Crystal  System  Theory  Remark  TS energy shift, covered minus clean surface, gas-referenced [eV]
the reaction MoCp(CO)2* → Mo(CO)2* + (Cp)* on Mo(110) precovered with 11.4 O per nm²  1.75 nm² cell  RPBE//rev-vdW-DF2  the layer has a lower arrangement that the search missed; the barrier may be far too high, as the path may not begin at the reactant's lowest pose; the clean surface's cell may differ in width  3.78
Rh(acac)3* → Rh(acac)2* + acac* on O-precovered Rh(111) (5.1 O/nm²)  1.57 nm² cell, acac: acetylacetonate  rev-vdW-DF2  this method missed its lab check on clean surfaces' barriers; DFT didn't follow the whole path; the clean surface's value is doubtful  1.16
elementary step N<sub>2</sub>H<sub>4</sub>(ad) → NH<sub>2</sub>NH(ad) + H(ad) on acac-modified Ru(0001) (ligand density 2.5 nm⁻²)  1.59 nm² cell, acac: acetylacetonate  r2SCAN+rVV10//rev-vdW-DF2  the same calculation in rev-vdW-DF2 missed its lab check on clean surfaces' barriers; the barrier may be too high, as the path starts above the reactants' lowest state; the clean surface's cell may differ in width  -0.14